Computed values

ordered GaAs$_{0.8}$Sb$_{0.2}$(100) (No. 82), d$_{slab}$ = 18.2 Å by vdW-DF2 (remark: doubtful: it includes the strain energy of another functional's geometry) => specific surface energy 0.58 J m⁻²
chalcopyrite CdSiAs2 (I-42d), Sn substituting for Cd, 1 in 8 by r²SCAN => calculated occupied-unoccupied gap 0.000 eV, calculated largest E$_{g}$ near the Fermi energy 0.237 eV [observed: undoped CdSiAs2 (chalcopyrite, I-42d): band gap = 1.6 eV (298 K)]
HfSnSe4 (P-3m1), Br substituting for Se (next to 3 Sn), 1 in 16 by r2SCAN+rVV10 => calculated largest E$_{g}$ near the Fermi energy 0.557 eV, calculated occupied-unoccupied gap 0.000 eV
Ba1 O6 Pd1 Sb1 (P312), (11-20) surface, 10.5 Å thick by HSE06 => conduction band minimum below the vacuum level 6.97 eV
Mn$_{4}$Al$_{3}$, thin (001)-oriented layer, ~10 Å thick ({100} of the parent cubic lattice), outermost Al replaced by Cd by TASK => mean density of states in a window of roughly ±0.2 eV centred on E$_{F}$ 0.362 states/eV per atom, spin polarisation near the Fermi level -3.53 %, highest spin moment of any atom 3.475 Bohr magnetons
NbMo$_{3}$As$_{6}$ (No. 8), neutral Nb on the As site ($\mathrm{Nb_{As}}$) (site 6 of 6), simulation box of 30 atoms by r²SCAN => mean density of states in a window of roughly ±0.4 eV centred on E$_{F}$ 0.439 states/eV per atom
HfNbCN (P3m1), (11-20) surface, 6.2 Å film by HSE06 => workfunction 3.92 eV
Fr2AgTlI6 (Fm-3m), Cd substituting for Tl, 1 in 4 by r²SCAN => unit-cell parameter a 11.99 Å, mean dopant–neighbour distance over the 6 closest atoms 3.015 Å, relative variation of the volume per atom -1.105 %